Calculated properties

| Compound | Case | Theory | Remark | Result |
|---|---|---|---|---|
| amorphous In-Ga-Zn-O (In:Ga:Zn = 2:1:1) | In atom (bonded to 7 O; 2.98 Å from the defect) at an O vacancy holding one H (charge -1; as H on metal; the missing O was bonded to 3 In and 1 Zn; nearest metals In at 1.8 Å, In at 2.1 Å, Zn at 2.2 Å, In at 2.3 Å and Ga at 3.2 Å) | LAK on r2SCAN geometries | such values missed their lab check, which had only other elements; a learned potential made the glass; it may ionize in a larger cell; metals trap two of the electrons, and in HSE06 such forms are almost never as stable as charge +1; the sign means little, as η is near 1 | C_Q(¹¹⁵In) -238 MHz |
| amorphous In-Ga-Zn oxide (In:Ga:Zn = 5:1:3) | In atom (bonded to 6 O; 3.82 Å from the defect) at an O vacancy with one H 2.5 Å away (charge -1; as H on metal; the missing O was bonded to 3 In and 1 Zn; the metals nearest to the vacant site are In at 1.6 Å, In at 1.8 Å, Zn at 2.7 Å, In at 2.7 Å and In at 3.3 Å) | LAK on r2SCAN geometries | such values missed their lab check, which had only other elements; a learned potential made the glass; metals trap two of the electrons, and in HSE06 such forms are almost never as stable as charge +1 | C_Q(¹¹⁵In) -41 MHz |
| amorphous In-Ga-Zn oxide (In:Ga:Zn = 1:1:4) | In atom (bonded to 5 O; to 6 O without the defect; 2.88 Å from the defect) at an O vacancy (charge +2; the missing O was bonded to 2 In and 2 Zn; nearest metals Zn at 2.2 Å, Zn at 2.2 Å, Ga at 2.7 Å, In at 2.8 Å and In at 2.9 Å) | DFT (r2SCAN) | such values missed their lab check, which had only other elements; a learned potential made the glass | C_Q(¹¹⁵In) 223 MHz; EFG asymmetry parameter η 0.56 |
| amorphous In-Ga oxide (In:Ga = 1:1) | In atom (with a share of the trapped electrons; neighbours O at 2.08, 2.10, 2.12 and 2.19 Å; nearest metal In at 3.00 Å; 1.97 Å from the defect) at an O vacancy (charge 0; the missing O was bonded to 3 In and 1 Ga; nearest metals In at 1.6 Å, In at 2.0 Å, Ga at 2.4 Å, In at 2.4 Å and In at 3.7 Å) | HSE06 on r2SCAN geometries | such values missed their lab check, which had only other elements; a learned potential made the glass | C_Q(¹¹⁵In) 203 MHz; EFG asymmetry parameter η 0.89 |
| amorphous InGaZnO4 (cooled at 270 K/ps) | In atom (bonded to 4 O; to 5 O without the defect; 1.77 Å from the defect) at an O vacancy with one H 3.5 Å away (charge -1; as H on metal; the missing O was bonded to 1 In and 3 Zn; the metals nearest to the vacant site are In at 1.6 Å, In at 1.8 Å, Zn at 2.0 Å, Zn at 3.6 Å and In at 3.9 Å) | DFT (r2SCAN) | such values missed their lab check, which had only other elements; a learned potential made the glass; metals trap two of the electrons, and in HSE06 such forms are almost never as stable as charge +1; includes a lasting rearrangement of the glass | C_Q(¹¹⁵In) -216 MHz; EFG asymmetry parameter η 0.88 |
| non-crystalline In-Zn oxide of metal composition In:Zn = 5:1 | In atom (bonded to 5 O; to 6 O without the defect; 2.53 Å from the defect) at an O vacancy holding one H (charge +1; as H on metal; the missing O was bonded to 4 In; nearest metals In at 2.0 Å, In at 2.4 Å, In at 2.5 Å, In at 2.7 Å and Zn at 3.1 Å) | HSE06 on r2SCAN geometries | such values missed their lab check, which had only other elements; a learned potential made the glass | C_Q(¹¹⁵In) 355 MHz |
| amorphous In-Ga-Zn oxide (In:Ga:Zn = 10:1:1) | In atom (bonded to 6 O at 2.08 to 2.60 Å), defect-free, quenched sample 6 | r2SCAN with semicore states | such values missed their lab check, which had only other elements; a learned potential made the glass; the sign means little, as η is near 1 | C_Q(¹¹⁵In) -216 MHz |
| non-crystalline In-Ga oxide of metal composition In:Ga = 2:1 | In atom (with a share of the trapped electrons; neighbours O at 2.18, 2.18, 2.18 and 2.21 Å; nearest metal In at 2.82 Å; 1.88 Å from the defect) at an O vacancy with one H 2.6 Å away (charge -1; as H on metal; the missing O was bonded to 2 In and 1 Ga; the metals nearest to the vacant site are In at 1.4 Å, In at 1.9 Å, Ga at 2.2 Å, In at 3.4 Å and In at 3.4 Å) | DFT (r2SCAN) | such values missed their lab check, which had only other elements; a learned potential made the glass; metals trap two of the electrons, and in HSE06 such forms are almost never as stable as charge +1 | C_Q(¹¹⁵In) 281 MHz; EFG asymmetry parameter η 0.73 |
| amorphous In-Ga oxide (In:Ga = 1:2) | In atom (bonded to 6 O; to 5 O without the defect; 2.61 Å from the defect) at interstitial H (charge +1; as a hydroxyl; nearest metals Ga at 2.5 Å, In at 2.6 Å, Ga at 2.7 Å, Ga at 2.8 Å and In at 3.2 Å) | HSE06 on r2SCAN geometries | such values missed their lab check, which had only other elements; a learned potential made the glass | C_Q(¹¹⁵In) 343 MHz |
| amorphous In-Ga-Zn-O (In:Ga:Zn = 4:1:1) | In atom (bonded to 4 O and 1 H; to 5 O without the defect; 2.04 Å from the defect) at an O vacancy holding two H (charge 0; as two H on metals; the missing O was bonded to 4 In; nearest metals In at 2.1 Å, In at 2.2 Å, In at 2.3 Å, In at 2.4 Å and Ga at 3.2 Å) | HSE06 on r2SCAN geometries | such values missed their lab check, which had only other elements; a learned potential made the glass; the sign means little, as η is near 1 | C_Q(¹¹⁵In) 146 MHz |
| amorphous In-Ga-Zn oxide (In:Ga:Zn = 4:2:3) | In atom (bonded to 6 O; 3.75 Å from the defect) at interstitial H (charge +1; as a hydroxyl; nearest metals In at 2.6 Å, In at 2.7 Å, In at 2.8 Å, In at 2.9 Å and Ga at 3.1 Å) | DFT (r2SCAN) | such values missed their lab check, which had only other elements; a learned potential made the glass | C_Q(¹¹⁵In) 221 MHz; EFG asymmetry parameter η 0.30 |
| amorphous In2O3 | In atom (bonded to 5 O at 2.09 to 2.22 Å), defect-free, quenched sample 6 | LAK on r2SCAN geometries | such values missed their lab check, which had only other elements; a learned potential made the glass | C_Q(¹¹⁵In) -122 MHz |
| amorphous In-Ga-Zn-O (In:Ga:Zn = 3:2:1) | In atom (bonded to 7 O; 3.88 Å from the defect) at an O vacancy holding one H (charge +1; as H on metal; the missing O was bonded to 1 In, 2 Ga and 1 Zn; nearest metals Ga at 1.8 Å, In at 2.0 Å, Ga at 2.6 Å, Zn at 3.1 Å and Ga at 3.2 Å) | HSE06 on r2SCAN geometries | such values missed their lab check, which had only other elements; a learned potential made the glass; the sign means little, as η is near 1 | C_Q(¹¹⁵In) -275 MHz |
| non-crystalline In-Zn oxide of metal composition In:Zn = 1:1 | In atom (bonded to 6 O; 3.97 Å from the defect) at interstitial H (charge -1; as H on metal; nearest metals In at 1.8 Å, Zn at 2.6 Å, In at 3.1 Å, Zn at 3.1 Å and Zn at 3.1 Å) | HSE06 on r2SCAN geometries | such values missed their lab check, which had only other elements; a learned potential made the glass; usually not the lowest form at this charge; the sign means little, as η is near 1 | C_Q(¹¹⁵In) -76 MHz |
| non-crystalline In-Ga oxide of metal composition In:Ga = 3:1 | In atom (bonded to 6 O at 2.09 to 2.25 Å) (the lower in coupling of 2 such), quenched structure 6, no defects | r2SCAN with semicore states | such values missed their lab check, which had only other elements; a learned potential made the glass | C_Q(¹¹⁵In) -127 MHz |
| non-crystalline In-Zn oxide of metal composition In:Zn = 1:5 | In atom (bonded to 5 O and 1 H; to 6 O without the defect; 2.38 Å from the defect) at an O vacancy holding two H (charge +2; as one H on metal and a hydroxyl; the missing O was bonded to 2 In and 2 Zn; nearest metals Zn at 1.8 Å, In at 2.4 Å, In at 2.4 Å, Zn at 2.8 Å and Zn at 3.6 Å) | LAK on r2SCAN geometries | such values missed their lab check, which had only other elements; a learned potential made the glass | C_Q(¹¹⁵In) 229 MHz |
| amorphous In-Ga-Zn-O (In:Ga:Zn = 2:3:1) | In atom (bonded to 6 O; to 5 O without the defect; 3.56 Å from the defect) at an O vacancy with one H 2.5 Å away (charge -1; as H on metal; the missing O was bonded to 2 Ga and 1 Zn; the metals nearest to the vacant site are Ga at 1.4 Å, Zn at 1.6 Å, Ga at 2.9 Å, Ga at 3.4 Å and Zn at 3.4 Å) | HSE06 on r2SCAN geometries | such values missed their lab check, which had only other elements; a learned potential made the glass; metals trap two of the electrons, and in HSE06 such forms are almost never as stable as charge +1 | C_Q(¹¹⁵In) -340 MHz |
| amorphous In-Ga-Zn-O (In:Ga:Zn = 3:1:1) | In atom (bonded to 6 O; 2.81 Å from the defect) at interstitial H (charge -1; as a hydroxyl; nearest metals Ga at 2.4 Å, Zn at 2.5 Å, In at 2.6 Å, In at 2.8 Å and In at 2.9 Å) | LAK on r2SCAN geometries | such values missed their lab check, which had only other elements; a learned potential made the glass; it may ionize in a larger cell; metals trap two of the electrons, and in HSE06 such forms are almost never as stable as charge +1; includes a lasting rearrangement of the glass | C_Q(¹¹⁵In) -209 MHz |
| amorphous In-Zn oxide (In:Zn = 2:1) | In atom (bonded to 5 O at 2.12 to 2.18 Å), defect-free, quenched sample 7 | r2SCAN with semicore states | such values missed their lab check, which had only other elements; a learned potential made the glass | C_Q(¹¹⁵In) 326 MHz |
| amorphous In-Ga-Zn-O (In:Ga:Zn = 3:1:2) | In atom (bonded to 5 O; to 6 O without the defect; 2.45 Å from the defect) at an O vacancy (charge 0; the missing O was bonded to 3 In and 1 Ga; nearest metals In at 1.5 Å, Ga at 1.8 Å, In at 2.3 Å, In at 2.4 Å and Zn at 3.0 Å) | HSE06 on r2SCAN geometries | such values missed their lab check, which had only other elements; a learned potential made the glass; it may ionize in a larger cell | C_Q(¹¹⁵In) -133 MHz |
| non-crystalline In-Zn oxide of metal composition In:Zn = 1:2 | In atom (bonded to 6 O; 3.29 Å from the defect) at an O vacancy holding one H (charge +1; as H on metal; the missing O was bonded to 2 In and 2 Zn; nearest metals Zn at 1.9 Å, In at 2.0 Å, Zn at 2.3 Å, In at 2.4 Å and Zn at 3.3 Å) | DFT (r2SCAN) | such values missed their lab check, which had only other elements; a learned potential made the glass | C_Q(¹¹⁵In) 141 MHz; EFG asymmetry parameter η 0.45 |
| amorphous In-Ga-Zn-O (In:Ga:Zn = 5:1:6) | In atom (bonded to 6 O at 2.08 to 2.35 Å), quenched structure 7, no defects | r2SCAN with semicore states | such values missed their lab check, which had only other elements; a learned potential made the glass | C_Q(¹¹⁵In) -228 MHz |
| amorphous In-Ga-Zn-O (In:Ga:Zn = 1:2:1) | In atom (with a share of the trapped electrons; neighbours O at 2.21, 2.26 and 2.31 Å; nearest metal Zn at 2.75 Å; 1.64 Å from the defect) at an O vacancy holding one H (charge -1; as H on metal; the missing O was bonded to 1 In, 1 Ga and 1 Zn; nearest metals In at 1.6 Å, Zn at 1.9 Å, Ga at 2.1 Å, Ga at 3.1 Å and Ga at 3.3 Å) | LAK on r2SCAN geometries | such values missed their lab check, which had only other elements; a learned potential made the glass; it may ionize in a larger cell; metals trap two of the electrons, and in HSE06 such forms are almost never as stable as charge +1; includes a lasting rearrangement of the glass | C_Q(¹¹⁵In) -242 MHz; EFG asymmetry parameter η 0.33 |
| amorphous In-Ga-Zn-O (In:Ga:Zn = 1:4:1) | In atom (bonded to 6 O; 3.63 Å from the defect) at an O vacancy holding one H (charge -1; as H on metal; the missing O was bonded to 1 In and 2 Ga; nearest metals Ga at 1.8 Å, Ga at 2.0 Å, In at 2.5 Å, Zn at 3.3 Å and Ga at 3.4 Å) | HSE06 on r2SCAN geometries | such values missed their lab check, which had only other elements; a learned potential made the glass; it may ionize in a larger cell; metals trap two of the electrons, and in HSE06 such forms are almost never as stable as charge +1 | C_Q(¹¹⁵In) 164 MHz |
| non-crystalline In-Zn oxide of metal composition In:Zn = 1:3 | In atom (bonded to 6 O at 2.14 to 2.32 Å), quenched structure 7, no defects | LAK on r2SCAN geometries | such values missed their lab check, which had only other elements; a learned potential made the glass | C_Q(¹¹⁵In) 85 MHz |
| non-crystalline In-Ga oxide of metal composition In:Ga = 1:5 | In atom (bonded to 6 O at 2.08 to 2.23 Å), quenched structure 4, no defects | r2SCAN with semicore states | such values missed their lab check, which had only other elements; a learned potential made the glass | C_Q(¹¹⁵In) 158 MHz |